| formula | space group | theory | result |
|---|---|---|---|
| Hf6RhZn5 | No. 71 | r2SCAN | mean Bader atomic volume of hafnium 15.9 Å3; mean Bader atomic volume of rhodium 23.7 Å3; mean Bader atomic volume of zinc 18.4 Å3 |
| SrNiPdGe2 | No. 119 | r2SCAN | width of the hyperbolic frequency range 0.00 eV; average interband ε₂ between 800 and 2500 nm 18 |